DFT results

Q: What does RPBE on rescaled rev-vdW-DF2 geometries give for atomic P on the Si-terminated tetragonal WSi2(112) surface (1.2 P atoms/nm², most stable site) (remark: the same calculation in rev-vdW-DF2 missed its lab check on pure metals)?
A: The reaction energy ΔE of PH3(g) → P(ads) + 3/2 H2(g) (ΔE < 0 exothermic) is -0.73 eV.

Task: estimate the BEEF-vdW on rescaled rev-vdW-DF2 geometries result for atomic O on the Si/Ti-terminated C54-TiSi2(131) surface (axes a < b < c, 1.4 O atoms/nm², most stable site) (remark: the same calculation in rev-vdW-DF2 missed its lab check on pure metals).
Answer: oxygen chemisorption energy (gas reference: H2O minus H2, exothermic negative) -1.81 eV

Task: estimate the BEEF-vdW on rescaled rev-vdW-DF2 geometries result for atomic O on the Mo/Si-terminated tetragonal MoSi2(110) surface (1.9 O atoms/nm², most stable site) (remark: the same calculation in rev-vdW-DF2 missed its lab check on pure metals).
Answer: oxygen chemisorption energy (gas reference: H2O minus H2, exothermic negative) -0.93 eV

Task: estimate the r²SCAN+rVV10 result for the reaction Sb2(g) → Sb2* (adsorption of a growth species) on clean AlAs(001) with the β form of the centred (4×4) reconstruction (1.28 nm² cell) (remark: not checked against measurements; a bond of the slab itself opens; includes a rearrangement of the surface).
Answer: Ead (negative if bound) -2.01 eV

Q: What does RPBE//r²SCAN+rVV10 give for the reaction GaCl(g) → GaCl* (adsorption of a growth species) on clean GaP(110) surface (1.25 nm² cell) (remark: not checked against measurements)?
A: The Ead (negative if bound) is -0.51 eV.

Task: estimate the rev-vdW-DF2 on r²SCAN+rVV10 geometries result for one CH4 molecule on free-standing monolayer h-BN with a triangular 16-atom hole (ten B and six N) whose 12 rim atoms are replaced by O (the relaxed defect's two sides differ, and one is called the upper) (remark: r2SCAN+rVV10 missed its lab check on the few such cases measured).
Answer: signed depth of the upper-side physisorption well (negative if bound) -0.110 eV

Q: What does r²SCAN+rVV10 on rescaled rev-vdW-DF2 geometries give for the O adatom on the stepped Ir(211) surface (1.4 O atoms/nm², most stable site) (remark: the same calculation in rev-vdW-DF2 missed its lab check on pure metals)?
A: The oxygen chemisorption energy (gas reference: H2O minus H2, exothermic negative) is -0.23 eV.

Q: What does rev-vdW-DF2 give for an adsorbed Cl atom on the Ta(110) surface (1.6 Cl atoms/nm², most stable site) (remark: this method missed its lab check on pure metals)?
A: The reaction energy of HCl(g) → Cl* + ½ H2(g), negative if exothermic is -2.52 eV.

Task: estimate the RPBE on rescaled rev-vdW-DF2 geometries result for an adsorbed F atom on the Ti(0001) surface (1.9 F atoms/nm², most stable site) (remark: the same calculation in rev-vdW-DF2 missed its lab check on pure metals; magnetic, but relaxed without spin).
Answer: reaction energy of HF(g) → F* + ½ H2(g), negative if exothermic -2.59 eV